Calculations on orthorhombic Y₂CoNiAl₄ [#38] with r2SCAN yield an Im ε_inter at ħω = 0.5 eV of 46, an Im ε_inter at ħω = 0.75 eV of 31, an Im ε_inter at ħω = 1 eV of 21, an Im ε_inter at ħω = 1.25 eV of 23, an Im ε_inter at ħω = 1.5 eV of 24 and an Im ε_inter at ħω = 2 eV of 19.
Calculations on orthorhombic Sr₂ZnMoN₄ [#59] with r2SCAN (remark: elastically unstable) yield a ρ_calc of 5.18 g/cc.
Calculations on Ba4ZnNb3O12 [Im-3m] with HSE06 yield a computed bandgap energy of 0.0 eV.
Calculations on Zr4Co3Rh [Pm] with r2SCAN yield a C11 of 198 GPa, a C12 of 130 GPa, a C13 of 120 GPa, a C22 of 186 GPa, a C23 of 93.1 GPa and a C33 of 152 GPa.
Calculations on the 121Sb Mössbauer spectrum of Sb3O7F [Cmmm] with r2SCAN yield an average Mössbauer isomer shift (IS) referenced to InSb of 9.34 mm/s.
With r2SCAN, we obtain for monoclinic PbGe₄O₉ [#5] a Pugh's ratio B/G of 2.34, a speed of sound (longitudinal) of 5.59 km s⁻¹, a transverse elastic wave velocity v_t of 2.92 km s⁻¹, an average speed of sound of 3.26 km s⁻¹, a Debye temperature of 416 K and a minimum lattice contribution to the thermal conductivity of 1.2 W/(m K).
With r2SCAN, we obtain for orthorhombic LaPd₃Al₅ [#63] a σ_abs/V for a small spherical nanoparticle in water at λ = 400–700 nm of 23 μm²/μm³ and a σ_abs/V for a small spherical nanoparticle in water at λ = 700–1350 nm of 4.9 μm²/μm³.
With r2SCAN, we obtain for monoclinic Hf₂TiNi₃PdAs₄ [#6] a C11 of 214 GPa, a C12 of 105 GPa, a C13 of 93.0 GPa, a C22 of 226 GPa, a C23 of 107 GPa and a C33 of 264 GPa.
With r2SCAN, we obtain for hexagonal Ti₃FePd₂Al₃ [#189] a magnetic moment per atom of 0.2 μB per atom.
Calculations on orthorhombic BaPbGeO₄ [#19] with r²SCAN + SOC yield a SOC-induced valence-band spin splitting of 3 meV and a conduction-band spin splitting of 15 meV.
Calculations on monoclinic Zr₆Fe₂N [#14] with r2SCAN yield a number of electrons in occupied 4d states per Zr atom of 3.0, a centre of gravity of the occupied Zr 4d states with respect to the Fermi energy of -1.82 eV, a number of electrons in occupied 3d states per Fe atom of 6.9, a centre of gravity of the occupied Fe 3d states with respect to the Fermi energy of -1.95 eV, a number of electrons in occupied 2p states per N atom of 4.1 and a centre of gravity of the occupied N 2p states with respect to the Fermi energy of -4.84 eV.
With r2SCAN, we obtain for Cu2FeSiS4 [I-42m] a splitting between the top valence band and the next same-spin band of 0.01 eV.
Calculations on orthorhombic Sm₃Tl₅ [#63] with r2SCAN yield a perceptual lightness L* of 80, a redness (a*) of 1, a CIELAB b* of 1 and a CIE 1976 a,b chroma of 1.
Calculations on monoclinic ordered LaSn₀.₅Ge₀.₅ [#11] with r2SCAN yield an average Bader charge of La of 1.30 e, an average Bader charge of Sn of -1.18 e and an average Bader charge of Ge of -1.41 e.
Calculations on Fe2NbGe [Fm-3m] with r2SCAN yield an average Bader charge of Fe of -0.22 e, an average Bader charge of Nb of 0.93 e and an average Bader charge of Ge of -0.48 e.
Calculations on LaInBi2 [P4/mmm] with r²SCAN+rVV10 yield a ΔH_f of -0.6 eV/atom.